Computed values

HSE06 ΔSCF gives a Hf atom (bonded to 7 O at 2.00 to 2.80 Å; 4.0 Å from the defect's centre; 1.5 Å into the monoclinic HfO2 from the interface) at an O vacancy with added N (charge +3; 0.6 Å into the amorphous SiO2 from the interface) in a stack of monoclinic-phase (001) HfO2 on top of a-SiO2 (remark: atoms' shifts narrowly missed their lab check; one small model of the interface; includes a wider rearrangement of the stack; atoms move off their sites; the atoms were relaxed in a higher electronic state; the frozen core made Hf's shifts 21% too large in test molecules) a ΔBE of Hf 4f (reference: mean line inside monoclinic HfO2, defect absent) of 1.23 eV.
PBEsol ΔSCF on r2SCAN geometries predicts that a Hf_Al-C_N pair in wurtzite aluminium nitride (space group P63mc) (charge 0, atom: Hf with 1 C at 2.03 Å and 4 N at 2.05 to 2.93 Å, part of the defect) (remark: such values missed their lab check, which had only other elements; the frozen core may make Hf's shifts 10 to 20% too large) has a Hf 4f core-level shift with respect to Hf_Al in the +1 charge state of -1.27 eV.
PBEsol ΔSCF on HSE06 geometries predicts that a Hf atom (bonded to 5 O at 1.98 to 2.25 Å; 2.0 Å from the defect's centre; 2.7 Å into the amorphous HfO2 from the SiO2/HfO2 interface nearest the channel's upper face) at an O vacancy (charge 0; 3.5 Å into the amorphous HfO2 from the SiO2/HfO2 interface nearest the channel's upper face) in a stack of (001) silicon with HfO2 over an interlayer of SiO2 (remark: atoms' shifts narrowly missed their lab check; one small model of the interface; a final state kept from drawing electrons into an empty level; the frozen core made Hf's shifts 21% too large in test molecules) has a Hf 4f chemical shift from the average binding energy in the bulk-like region of the amorphous HfO2 in the absence of the defect of -0.91 eV, an initial-state contribution to the Hf 4f core-level shift relative to the mean line position inside defect-free amorphous HfO2 of -0.54 eV and a final-state relaxation component of the hafnium 4f photoemission shift from the average line inside the amorphous HfO2 before the defect is introduced of -0.37 eV.
r2SCAN ΔSCF on HSE06 geometries gives a Hf atom (bonded to 6 O at 1.94 to 2.59 Å and 1 Si at 2.96 Å; 2.0 Å from the defect's centre; 1.3 Å into the orthorhombic Hf0.5Zr0.5O2 from the interface) at an O vacancy (charge 0; 0.4 Å into the orthorhombic Hf0.5Zr0.5O2 from the interface) in a stack of orthorhombic Hf0.5Zr0.5O2(100)/amorphous SiO2 stack (remark: atoms' shifts narrowly missed their lab check; one small model of the interface; the alloy is an ordered stand-in; the frozen core made Hf's shifts 21% too large in test molecules) a Hf 4f core-level shift vs. the average line in pristine orthorhombic Hf0.5Zr0.5O2 of -0.34 eV.
HSE06 ΔSCF gives a Hf atom (bonded to 6 O at 1.98 to 2.28 Å; 3.0 Å from the defect's centre; 1.7 Å into the amorphous HfO2 from the interface) at N on O's site with added H (charge +6; 1.2 Å into the amorphous In3GaZn2O8 from the interface) in a stack of amorphous HfO2 on amorphous In3GaZn2O8 (remark: atoms' shifts narrowly missed their lab check; one small model of the interface; includes a wider rearrangement of the stack; atoms move off their sites; the frozen core made Hf's shifts 21% too large in test molecules) a Hf 4f chemical shift from the average binding energy in the bulk-like region of the amorphous HfO2 in the absence of the defect of 1.23 eV.
HSE06 ΔSCF on r2SCAN geometries gives a Sn_Hf-S_O pair in monoclinic hafnium dioxide (charge +2, on the O site with 3 Hf at 2.04 to 2.14 Å, atom: Hf with 6 O at 2.02 to 2.27 Å and 1 S at 2.48 Å, 2.3 Å from the defect) (remark: such values missed their lab check, which had only other elements; the frozen core may make Hf's shifts 10 to 20% too large) a Hf 4f BE shift vs. pristine crystal of 0.42 eV.
r2SCAN ΔSCF predicts that a Hf_Y-Ca_Y pair in bixbyite yttrium(III) oxide (charge 0, on the Y site with 6 O at 2.25 to 2.33 Å and the Y site with 6 O at 2.28 Å, atom: Hf with 6 O at 2.05 to 2.21 Å, part of the defect) (remark: such values missed their lab check, which had only other elements; the frozen core may make Hf's shifts 10 to 20% too large) has a Hf 4f core-level shift with respect to Hf_Y in the +1 charge state of -0.36 eV, an initial-state contribution to the Hf 4f core-level shift relative to substitutional Hf on the Y site in charge state +1 of -0.36 eV and a final-state contribution to the Hf 4f core-level shift relative to Hf on the Y site in charge state +1 of 0.00 eV.
HSE06 ΔSCF on HSE06+D3(BJ) geometries predicts that a Hf atom (bonded to 5 O at 1.92 to 2.17 Å; 2.3 Å from the defect's centre; 6.7 Å into the amorphous HfO2 from the interface) at an O vacancy (charge 0; 5.2 Å into the amorphous HfO2 from the interface) in a stack of amorphous HfO2 on monolayer WS2 (remark: atoms' shifts narrowly missed their lab check; one small model of the interface; the frozen core made Hf's shifts 21% too large in test molecules) has a Hf 4f chemical shift from the average binding energy in the bulk-like region of the amorphous HfO2 in the absence of the defect of -0.50 eV.
LAK ΔSCF on r2SCAN geometries predicts that a Hf atom (bonded to 5 O at 2.03 to 2.12 Å and 2 Pt at 2.95 to 3.15 Å; 4.2 Å from the defect's centre; 2.7 Å into the amorphous HfO2 from the electrode's outer plane) at H on O's site (1.9 Å into the amorphous HfO2 from the electrode's outer plane) in a stack of amorphous HfO2 layer contacted on both sides by Pt(111) (remark: atoms' shifts narrowly missed their lab check; one small model of the interface; the stack has a lower, rebuilt form; includes a wider rearrangement of the stack; atoms move off their sites; the frozen core made Hf's shifts 21% too large in test molecules) has a Hf 4f core-level shift relative to the same atom in the defect-free structure of 0.24 eV.
HSE06 ΔSCF gives a Hf atom (bonded to 6 O at 1.92 to 2.23 Å; 3.0 Å from the defect's centre; 5.9 Å into the amorphous HfO2 from the other interface) at interstitial H (charge +1; 4.7 Å into the amorphous HfO2 from the interface) in a stack of amorphous HfO2 on amorphous Al2O3 (remark: atoms' shifts narrowly missed their lab check; one small model of the interface; the frozen core made Hf's shifts 21% too large in test molecules) a Hf 4f core-level shift relative to the same atom in the defect-free structure of 0.16 eV.
HSE06 ΔSCF on r2SCAN geometries predicts that a Ta_Hf-C_O pair in hafnium zirconate (HfZrO4) (space group Pc) (polar orthorhombic phase, Hf and Zr in alternate (001) planes, charge -1, on the O site with 2 Hf at 2.12 to 2.24 Å and 2 Zr at 2.15 to 2.26 Å, atom: Hf with 6 O at 2.12 to 2.27 Å and 1 C at 2.22 Å, 2.2 Å from the defect) (remark: such values missed their lab check, which had only other elements; the frozen core may make Hf's shifts 10 to 20% too large) has a Hf 4f BE shift vs. pristine crystal of -0.71 eV.
HSE06 ΔSCF on HSE06+D3(BJ) geometries gives a Hf atom (bonded to 5 O at 2.00 to 2.29 Å and 1 Hf at 3.79 Å; 2.0 Å from the defect's centre; 5.5 Å into the amorphous HfO2 from the interface) at an O vacancy (charge 0; 4.2 Å into the amorphous HfO2 from the interface) in a stack of a-HfO2 on monolayer MoS2 (remark: atoms' shifts narrowly missed their lab check; one small model of the interface; the frozen core made Hf's shifts 21% too large in test molecules) a Hf 4f core-level shift relative to the same atom in the defect-free structure of -0.53 eV.
PBEsol ΔSCF on HSE06 geometries predicts that a Hf atom (bonded to 5 O at 2.03 to 2.22 Å and 1 N at 2.34 Å; bonded to the added N; 0.4 Å into the amorphous HfO2 from the interface) at an O vacancy with added N (charge +1; 0.2 Å into the amorphous HfO2 from the interface) in a stack of amorphous HfO2 on amorphous InGaZn4O7 (remark: atoms' shifts narrowly missed their lab check; one small model of the interface; the frozen core made Hf's shifts 21% too large in test molecules) has a Hf 4f core-level shift relative to the same atom in the defect-free structure of 0.10 eV, a Hf 4f ΔBE, initial-state part (with defect minus without, same atom) of 0.18 eV and a ΔEB^final(Hf 4f), screening term only, vs. the same atom without the defect of -0.08 eV.
r2SCAN ΔSCF on HSE06 geometries predicts that a Hf atom (bonded to 6 O at 2.03 to 2.36 Å; 3.1 Å from the defect's centre; 0.5 Å into the amorphous HfO2 from the interface) at an O vacancy with added N (charge +4; spin moment 1 μB; 0.3 Å into the amorphous In2O3 from the interface) in a stack of HfO2 on In2O3 (both amorphous) (remark: atoms' shifts narrowly missed their lab check; one small model of the interface; the mean of any spin-split line; includes a wider rearrangement of the stack; atoms move off their sites; the frozen core made Hf's shifts 21% too large in test molecules) has a Hf 4f core-level shift relative to the same atom in the defect-free structure of 0.65 eV.
PBEsol ΔSCF on HSE06+D3(BJ) geometries gives a Hf atom (bonded to 7 O at 2.05 to 2.54 Å and 1 F at 2.08 Å; bonded to the added F; 3.0 Å into the amorphous HfO2 from the interface) at an O dangling bond (backed by two Hf) with F in place of the O (charge 0; 1.4 Å into the amorphous HfO2 from the interface) in a stack of a-HfO2 on monolayer WSe2 (remark: atoms' shifts narrowly missed their lab check; one small model of the interface; the frozen core made Hf's shifts 21% too large in test molecules) a Hf 4f chemical shift from the average binding energy in the bulk-like region of the amorphous HfO2 in the absence of the defect of 0.83 eV, an initial-state contribution to the Hf 4f core-level shift relative to the mean line position inside defect-free amorphous HfO2 of 0.88 eV and a final-state relaxation component of the hafnium 4f photoemission shift from the average line inside the amorphous HfO2 before the defect is introduced of -0.05 eV.
HSE06 ΔSCF on r2SCAN geometries gives a Si_Al-Hf_Al pair in rhombohedral lanthanum aluminum oxide (charge +2, atom: Hf with 6 O at 2.01 to 2.06 Å, part of the defect) (remark: such values missed their lab check, which had only other elements; the frozen core may make Hf's shifts 10 to 20% too large) a Hf 4f core-level shift with respect to Hf_Al in the +1 charge state of 0.22 eV.